First-principles data

| crystal | symmetry | system | method | remark | a_iso(⁶⁷Zn) [MHz] | axial hyperfine parameter b(⁶⁷Zn) (where A∥ = a + 2b) [MHz] |
|---|---|---|---|---|---|---|
| zincite (ZnO) | - | vacancy–Ag defect pair (V(Zn)–Ag(Zn)), charge 0, spin 1/2, about Cs symmetry, nucleus: Zn with 4 O at 1.97 to 1.98 Å, 2.99 Å from the atom with the most spin | r2SCAN on HSE06 geometries | the isotropic part lacks core polarization | -4.55 | 0.01 |
| wurtzite GaN | - | vacancy–Zn defect pair (V(N)–Zn(Ga)), charge +1, spin 1/2, about Cs symmetry, nucleus: Zn with 3 N at 1.95 to 1.96 Å, part of the defect, 3.5 Å from the atom with the most spin | hybrid DFT (HSE06) | this charge is never the stable one; the isotropic part lacks core polarization | -3.73 | 3.31 |
| InGaZnO4 | P2/m | vacancy–N defect pair (V(In)–N(O)), Ga and Zn ordered in rows, charge +1, spin 1/2, on the In site with 6 O at a mean 2.19 Å and the O site with 1 Ga and 3 In at a mean 2.15 Å, about C1 symmetry, nucleus: Zn with 4 O at 1.93 to 2.16 Å, 3.84 Å from the atom with the most spin | PBEsol on HSE06 geometries | the isotropic part lacks core polarization | 4.42 | 0.34 |
| 2H-AlN | - | Zn–S defect pair (Zn(Al)–S(N)), charge +1, spin 1/2, about Cs symmetry, nucleus: Zn with 3 N at 1.91 to 2.14 Å and 1 S at 2.23 Å, part of the defect, 2.14 Å from the atom with the most spin | PBEsol on HSE06 geometries | the isotropic part lacks core polarization | -20.0 | 7.59 |